Calculated properties

compound  space group  theory  remark  result
Co3PdH  Pm-3m  DFT-PBE  -  largest site-resolved magnetic moment 1.54 μ_B; μ_0M 1.18 T; Fermi-level spin polarization magnitude 66 %; energy of the lowest non-ferromagnetic order relative to the ferromagnetic state 138 meV per magnetic atom
MnIrAs  P21/m  DFT (r2SCAN)  the magnetic order is undecided  largest site-resolved magnetic moment 3.88 μ_B; μ_0M 0.00 T; Fermi-level spin polarization magnitude 0.0 %; energy of the lowest non-ferromagnetic order relative to the ferromagnetic state -2 meV per magnetic atom
Co4Mn11O24  Cm  r²SCAN+U  -  largest site-resolved magnetic moment 4.01 μ_B; μ_0M 0.72 T; energy of the lowest non-ferromagnetic order relative to the ferromagnetic state -39 meV per magnetic atom
Rb3Fe4Cl12  R-3  r²SCAN+U+rVV10  -  largest site-resolved magnetic moment 4.01 μ_B; μ_0M 0.00 T; energy of the lowest non-ferromagnetic order relative to the ferromagnetic state -107 meV per magnetic atom
CrBrCl  Pmn21  DFT (r2SCAN)  -  largest site-resolved magnetic moment 3.46 μ_B; μ_0M 0.61 T; energy of the lowest non-ferromagnetic order relative to the ferromagnetic state 1 meV per magnetic atom
VP2O7  P-1  DFT-PBE  -  largest site-resolved magnetic moment 0.70 μ_B; μ_0M 0.00 T; energy of the lowest non-ferromagnetic order relative to the ferromagnetic state -11 meV per magnetic atom
TiMnRh2  Fm-3m  r²SCAN+rVV10  -  largest site-resolved magnetic moment 3.97 μ_B; μ_0M 1.01 T; Fermi-level spin polarization magnitude 21 %; energy of the lowest non-ferromagnetic order relative to the ferromagnetic state 84 meV per magnetic atom
Ba2Mn3FeAs4  Pmma  DFT (r2SCAN)  -  largest site-resolved magnetic moment 3.90 μ_B; μ_0M 0.00 T; energy of the lowest non-ferromagnetic order relative to the ferromagnetic state -324 meV per magnetic atom